Computed values

Compound, Symmetry, Case, Method, Remark, Result
monoclinic zirconia, -, "substitutional Cu impurity at the Zr site (CuZr), net magnetization 1 μB (q = -2), 0 μB (q = -3)", HISS, this method missed its lab check, transition level above valence band (-2/-3) 4.76 eV; transition level below conduction band (-2/-3) 1.38 eV
alpha-quartz silica, -, "substitutional Ag impurity at the Si site (AgSi), net magnetization 2 μB (q = +1), 1 μB (q = 0)", r²SCAN, the same atoms are lower as another defect; one charge would lose its carrier to a band; this method missed its lab check, transition level above valence band (+1/0) -0.01 eV; transition level below conduction band (+1/0) 6.61 eV
monoclinic hafnium oxide, No. 14, "oxygen divacancy (VO–VO), 4-fold Hf-coordinated O site (mean distance 2.20 Å) and 4-fold Hf-coordinated O site (mean distance 2.20 Å), total magnetic moment 0 μB for q = 0 and 1 μB for q = -1, metastable configuration for q = 0", HSE06, -, transition level above valence band (0/-1) 4.88 eV; transition level below conduction band (0/-1) 0.84 eV
rhombohedral LaAlO3, R-3c, "vanadium (V, which isn't a vacancy) on Al's site", r2SCAN with HSE06 band edges, less sure for a partly filled d or f shell; r2SCAN misplaces the host's 4f levels; the host's gap may be too narrow; this method missed its lab check, transition level above valence band (+2/+1) 2.15 eV; transition level below conduction band (+2/+1) 3.17 eV; transition level above valence band (+1/0) 3.03 eV; transition level below conduction band (+1/0) 2.29 eV; transition level above valence band (0/-1) 4.22 eV; transition level below conduction band (0/-1) 1.09 eV
beta-silicon nitride, -, "substitutional C impurity at the Si site adjacent to a substitutional Ge impurity at the Si site (CSi–GeSi), lowest-energy structure taken separately for each charge", HSE06, its two charges lie on unlike sites or axes; not checked against measurements, transition level above valence band (0/-1) 4.16 eV; pressure coefficient of the transition level's height above the valence band (0/-1) 46 meV/GPa; pressure coefficient of the transition level's depth below the conduction band (0/-1) -32 meV/GPa
β-gallium oxide, -, "substitutional Fe impurity at the Ga site adjacent to a H interstitial defect (Fe(Ga)–H(i)), lowest-energy structure taken separately for each charge", HSE06, not checked against measurements, transition level above valence band (+1/0) 3.07 eV; pressure coefficient of the transition level's height above the valence band (+1/0) 11 meV/GPa; pressure coefficient of the transition level's depth below the conduction band (+1/0) 36 meV/GPa
wurtzite aluminum nitride, No. 186, "substitutional Si impurity at the Al site adjacent to the Al vacancy (SiAl–VAl), total magnetic moment 1 μB for q = -1 and 0 μB for q = -2, metastable configuration at q = -1", r²SCAN, this method missed its lab check, transition level above valence band (-1/-2) 1.92 eV; transition level below conduction band (-1/-2) 2.98 eV
rhombohedral barium titanate, No. 160, W interstitial defect (W(i)), HSE06, "a lower state may be missing; spin-orbit coupling matters here, and is left out; less sure for a partly filled d or f shell; an unsure finite-size correction; the host's gap is unsure; the guest may have taken a host atom's site; this method missed its lab check", transition level above valence band (+6/+5) 2.22 eV; transition level below conduction band (+6/+5) 1.94 eV